Computed values

With optB88-vdW, we obtain for Hf4ZnGaN2 (P-6m2) a density of states within about 0.4 eV of the Fermi energy of 0.320 states/eV per atom.
Calculations on a Hf(La) center (16-fold site) in La3Ir7Pt2 (C2/m, No. 12) (1 in every 9 substituted) with HSE06 hybrid DFT yield a density of states within about 0.4 eV of the Fermi energy of 0.547 states/eV per atom.
With HSE06 hybrid DFT, we obtain for LuMnRuSi2 (I-4m2, No. 119) a density of states within about 0.4 eV of the Fermi energy of 0.283 states/eV per atom, a degree of spin polarisation around EF of 4.33 % and a max. atomic spin moment ms of 3.598 Bohr magnetons.
With DFT-LDA, we obtain for Pd2AuIn (P4/mmm, No. 123) a density of states within about 0.4 eV of the Fermi energy of 0.228 states/eV per atom.
With DFT (PBEsol), we obtain for HfCo3Al2 (P-3m1, No. 164) a density of states within about 0.4 eV of the Fermi energy of 0.552 states/eV per atom, a degree of spin polarisation around EF of 25.62 % and a max. atomic spin moment ms of 0.433 Bohr magnetons.
With vdW-DF-cx, we obtain for Ba5Mg4In4 (P-1, No. 2) a density of states within about 0.4 eV of the Fermi energy of 0.803 states/eV per atom.
With DFT (PBEsol), we obtain for a Zr(Nb) center in TaNb2Mo5 (I4/mmm, No. 139) (1 in every 8 substituted) a density of states within about 0.4 eV of the Fermi energy of 0.603 states/eV per atom.
With HSE06 hybrid DFT, we obtain for a Sb(Ta) center in AlB2-type TaB2 (12.5% Sb doping) a density of states within about 0.4 eV of the Fermi energy of 0.278 states/eV per atom.
With r2SCAN meta-GGA, we obtain for Ta substituting for Hf in AlB2-type HfB2 (P6/mmm) (1 in 8) a density of states within about 0.4 eV of the Fermi energy of 0.131 states/eV per atom.
With DFT-LDA, we obtain for ordered SnS1.25Te0.75 (P3m1, No. 156) a density of states within about 0.4 eV of the Fermi energy of 0.294 states/eV per atom.
Calculations on IrNiSi (F-43m, No. 216) with SOGGA yield a density of states within about 0.4 eV of the Fermi energy of 0.408 states/eV per atom.
With DFT (PBEsol), we obtain for a H(i)⁰ center in Y4Pd3Ge (Pmm2, No. 25) (32-atom host supercell) a density of states within about 0.4 eV of the Fermi energy of 0.664 states/eV per atom.
Calculations on Au4Ag (C2/m, No. 12) with HSE06 hybrid DFT yield a density of states within about 0.4 eV of the Fermi energy of 0.226 states/eV per atom.
Calculations on WReSSe3 (Pmn21, No. 31) with DFT-LDA yield a density of states within about 0.4 eV of the Fermi energy of 0.458 states/eV per atom.
Calculations on a Ge(Al) center in A15 V3Al (12.5% Ge doping) with r2SCAN meta-GGA yield a density of states within about 0.4 eV of the Fermi energy of 1.395 states/eV per atom.
With r2SCAN meta-GGA, we obtain for Ta3WRu2 (Imma, No. 74) a density of states within about 0.4 eV of the Fermi energy of 0.680 states/eV per atom.
With r2SCAN meta-GGA, we obtain for an I(Te) center in PtTe (R-3m, No. 166) (1 in every 26 substituted) a density of states within about 0.4 eV of the Fermi energy of 0.419 states/eV per atom.
With r2SCAN+D3(BJ)-ATM, we obtain for a Pd(Si) center in ThSi2-type YSi2 (1 in every 20 substituted) a density of states within about 0.4 eV of the Fermi energy of 0.395 states/eV per atom.
With r2SCAN meta-GGA, we obtain for an In(Ag) center in Sr2YAg2 (P4/mbm, No. 127) (1 in every 12 substituted) a density of states within about 0.4 eV of the Fermi energy of 0.843 states/eV per atom.
Calculations on HfZrNb4Al8 (P4/mmm) with r2SCAN meta-GGA yield a density of states within about 0.4 eV of the Fermi energy of 0.390 states/eV per atom and a ΔE_mix vs. I4/mmm ZrNb2Al4 and I4/mmm HfNb2Al4 of 0.002 meV/atom.
With optB88-vdW, we obtain for A7 Sb a density of states within about 0.4 eV of the Fermi energy of 0.157 states/eV per atom.
Calculations on a V(Ba)⁰ center in BaCaMg (I4mm, No. 107) (27-atom host supercell) with HSE06 hybrid DFT yield a density of states within about 0.4 eV of the Fermi energy of 0.902 states/eV per atom.
Calculations on a Si(Ga) center (next to 4 Bi and 4 Ga) in Ga3Bi (P4mm, No. 99) (1 in every 24 substituted) with HSE06 hybrid DFT yield a density of states within about 0.4 eV of the Fermi energy of 0.401 states/eV per atom.
Calculations on a Mg(Zn) center in Sc4AgZn2In (R-3m, No. 166) (1 in every 8 substituted) with DFT (PBEsol) yield a density of states within about 0.4 eV of the Fermi energy of 0.890 states/eV per atom.